{"compound": "(100) orthorhombic Ni3 Sn1 surface", "space_group": "Pmmn", "system": "slab thickness = 8.4 Å", "method": "DFT-PBEsol", "work function [eV]": 4.84}
{"compound": "TaNbCN", "space_group": "R3m", "system": "(11-20) surface, 6.3 Å film", "method": "DFT-PBE", "work function [eV]": 3.87}
{"compound": "(110) CsCl-type MnPd surface", "system": "slab thickness = 17.4 Å", "method": "DFT-r2SCAN", "remark": "not the ground state", "work function [eV]": 4.47}
{"compound": "Li2ZnGe", "space_group": "F-43m", "system": "(110) surface, 6.5 Å film", "method": "DFT (LDA)", "work function [eV]": 3.82}